DFT results

crystal & symmetry & theory & remark & net magnetic moment μ [μ_B/atom] \\
\hline
ScTiGa & P4/nmm & optPBE-vdW & - & 0.12 \\
In4CoFe3 & P4/mmm, No. 123 & GGA-PBEsol & doubtful & 0.69 \\